orthorhombic ordered Ba0.5Ca0.5HfO3 in Imm2, #44
functional: PBEsol
orientationally averaged effective hole mass (harmonic average): 0.886 m_0

Y3Sc2InN6 in C2/m
functional: r2SCAN
orientationally averaged effective hole mass (harmonic average): 0.483 m_0

Li2SrSiS4 in I-42m
functional: TASK
orientationally averaged effective hole mass (harmonic average): 0.838 m_0

tetragonal Co2 Ga1 Li1 Se4 in I-42m, #121
functional: r2SCAN
remark: doubtful
orientationally averaged effective hole mass (harmonic average): 2.219 m_0

Sr4Se3Te in I4/mmm
functional: PBEsol
orientationally averaged effective hole mass (harmonic average): 0.381 m_0
polycrystalline shear modulus in the Voigt-Reuss-Hill approximation: 26.87 GPa
VRH Young's modulus: 66.53 GPa
C11: 99.54 GPa
C12: 13.13 GPa

rhombohedral ordered Cd0.2Zn0.8Se0.6Te0.4 in R3m, #160
functional: r2SCAN
orientationally averaged effective hole mass (harmonic average): 0.299 m_0

tetragonal Cs2 Fe1 Ge1 Te4 in I-42m, #121
functional: HSE06
orientationally averaged effective hole mass (harmonic average): 0.526 m_0
largest local magnetic moment (spin contribution): 3.592 μ_B

cubic Cs1 Hg1 K1 Te1 in F-43m, #216
functional: mBJ
orientationally averaged effective hole mass (harmonic average): 1.038 m_0

monoclinic Ag1 Au2 C6 Li1 Na2 in C2, #5
functional: r²SCAN+D4
orientationally averaged effective hole mass (harmonic average): 1.073 m_0

tetragonal B1 Cu2 Se4 Tl1 in I-4, #82
functional: HSE06
orientationally averaged effective hole mass (harmonic average): 0.206 m_0

Ba2MnH7 in Cm
functional: PBEsol
orientationally averaged effective hole mass (harmonic average): 5.266 m_0
polycrystalline shear modulus in the Voigt-Reuss-Hill approximation: 11.54 GPa
VRH Young's modulus: 31.62 GPa
Poisson's ratio (Voigt–Reuss–Hill average): 0.370
longitudinal wave speed cL in a polycrystal: 3.570 km/s

orthorhombic Ag1 Bi1 Na2 in Cmcm, #63
functional: PBEsol
orientationally averaged effective hole mass (harmonic average): 0.321 m_0
polycrystalline shear modulus in the Voigt-Reuss-Hill approximation: 13.87 GPa
VRH Young's modulus: 35.01 GPa
Poisson's ratio (Voigt–Reuss–Hill average): 0.262
longitudinal wave speed cL in a polycrystal: 2.766 km/s

tetragonal ordered YSc0.5In0.5N2 in P4/mmm, #123
functional: r2SCAN
remark: doubtful: the gap is so narrow that the bands may be inverted
orientationally averaged effective hole mass (harmonic average): 0.567 m_0

monoclinic Hg2 Mg1 S1 Se1 Te1 in P2_1, #4
functional: PBEsol
orientationally averaged effective hole mass (harmonic average): 0.117 m_0
polycrystalline shear modulus in the Voigt-Reuss-Hill approximation: 14.01 GPa
VRH Young's modulus: 38.31 GPa
Poisson's ratio (Voigt–Reuss–Hill average): 0.367
longitudinal wave speed cL in a polycrystal: 3.213 km/s

triclinic Br3 Cd1 I3 In1 Tl1 in P1, #1
functional: PBEsol
orientationally averaged effective hole mass (harmonic average): 0.917 m_0
polycrystalline shear modulus in the Voigt-Reuss-Hill approximation: 5.76 GPa
VRH Young's modulus: 15.47 GPa
Γ-point frequency of the computational cell's topmost phonon branch: 163.6 cm-1
formation energy referenced to the P312 phases of TlCdInBr6 and TlCdInI6: 0.287 meV per atom
Poisson's ratio (Voigt–Reuss–Hill average): 0.343

orthorhombic ordered Zn0.5Hg0.5Se0.25Te0.75 in Pmm2, #25
functional: r2SCAN
orientationally averaged effective hole mass (harmonic average): 0.080 m_0
Γ-point frequency of the computational cell's topmost phonon branch: 176.8 cm-1

monoclinic ordered RbKSe0.75S0.25 in Pm, #6
functional: r2SCAN
orientationally averaged effective hole mass (harmonic average): 1.670 m_0
Γ-point frequency of the computational cell's topmost phonon branch: 181.9 cm-1
formation energy referenced to the Pnma phases of RbKS and RbKSe: 1.846 meV per atom

Li3TaTe4 in P-43m
functional: PBEsol
orientationally averaged effective hole mass (harmonic average): 1.129 m_0
polycrystalline shear modulus in the Voigt-Reuss-Hill approximation: 3.30 GPa
VRH Young's modulus: 8.68 GPa
C11: 20.54 GPa
C12: 1.54 GPa

Ba3Sb2S4Te2 in R-3m
functional: rVV10
orientationally averaged effective hole mass (harmonic average): 2.439 m_0
polycrystalline shear modulus in the Voigt-Reuss-Hill approximation: 21.13 GPa
VRH Young's modulus: 53.93 GPa
C11: 72.96 GPa
C12: 23.79 GPa

monoclinic Li5 Na1 O6 in Cm, #8
functional: r2SCAN
orientationally averaged effective hole mass (harmonic average): 2.983 m_0
Γ-point frequency of the computational cell's topmost phonon branch: 882.7 cm-1
formation energy referenced to the C2/m phases of LiO and NaO: 16.99 meV per atom

orthorhombic Ga2 Se1 Te2 in Imm2, #44
functional: LAK
remark: doubtful
orientationally averaged effective hole mass (harmonic average): 0.438 m_0

monoclinic ordered Zn0.25Cd0.75S0.25Te0.75 in Cm, #8
functional: PBEsol+D3
orientationally averaged effective hole mass (harmonic average): 0.193 m_0
formation energy referenced to the I-42m phases of Zn4STe3 and Cd4STe3: 0.584 meV per atom

trigonal S2 Se1 Sr3 in P-3m1, #164
functional: r2SCAN
orientationally averaged effective hole mass (harmonic average): 0.585 m_0

cubic Ir1 Li1 Si1 Zr1 in F-43m, #216
functional: r2SCAN
orientationally averaged effective hole mass (harmonic average): 0.652 m_0